Simulation summary

crystal & space group & case & functional & remark & result \\
\hline
rutile GeO2 & P42/mnm & Si on Ge's site next to a vacancy of O, charge +2 & DFT (r2SCAN) & such values missed their lab check & initial-state O 1s binding-energy shift from the perfect crystal (one atom 3.3 Å from the defect's centre, the higher in value of 2 sorts there) 1.30 eV; initial-state O 1s binding-energy shift from the perfect crystal (mean over 2 atoms 4.6 Å from the defect's centre) 0.87 eV \\
α-Al$_{2}$O$_{3}$ & R$\bar{3}$c & C interstitial, defect charge of 0 & DFT (r2SCAN) & such values missed their lab check & initial-state O 1s binding-energy shift from the perfect crystal (mean over 2 atoms 2.7 Å from the defect's centre, the higher in value of 2 sorts there) 0.09 eV; initial-state O 1s binding-energy shift from the perfect crystal (one atom 2.8 Å from the defect's centre) 0.08 eV; initial-state O 1s binding-energy shift from the perfect crystal (one atom 3.0 Å from the defect's centre) -0.22 eV; initial-state O 1s binding-energy shift from the perfect crystal (one atom 4.0 Å from the defect's centre) 0.23 eV \\
monoclinic HfO2 & P21/c & C on O's site next to Sn on Hf's site, charge -2, on the O site with 4 Hf at 2.14 to 2.25 Å & DFT (r2SCAN) & such values missed their lab check & initial-state O 1s binding-energy shift from the perfect crystal (one atom 3.2 Å from the defect's centre) -0.37 eV; initial-state O 1s binding-energy shift from the perfect crystal (one atom 3.3 Å from the defect's centre) -0.45 eV; initial-state O 1s binding-energy shift from the perfect crystal (one atom 3.4 Å from the defect's centre) -0.61 eV; initial-state O 1s binding-energy shift from the perfect crystal (one atom 3.5 Å from the defect's centre) -0.49 eV; initial-state O 1s binding-energy shift from the perfect crystal (one atom 3.7 Å from the defect's centre) -0.45 eV; initial-state O 1s binding-energy shift from the perfect crystal (one atom 5.0 Å from the defect's centre) -0.58 eV \\
quartz (SiO$_{2}$) & P3$_{2}$21 & complex of Hf substituting for Si and the F interstitial, defect charge of -1 & DFT (r2SCAN) & such values missed their lab check & initial-state O 1s binding-energy shift from the perfect crystal (one atom 2.1 Å from the defect's centre, the lower in value of 2 sorts there) -2.04 eV; initial-state O 1s binding-energy shift from the perfect crystal (one atom 2.1 Å from the defect's centre, the higher in value of 2 sorts there) -1.94 eV; initial-state O 1s binding-energy shift from the perfect crystal (one atom 2.4 Å from the defect's centre) -1.39 eV; initial-state Si 2p binding-energy shift from the perfect crystal (one atom 2.8 Å from the defect's centre) -1.20 eV; initial-state O 1s binding-energy shift from the perfect crystal (one atom 3.0 Å from the defect's centre, the lower in value of 2 sorts there) -1.96 eV; initial-state O 1s binding-energy shift from the perfect crystal (one atom 3.0 Å from the defect's centre, the higher in value of 2 sorts there) -1.01 eV \\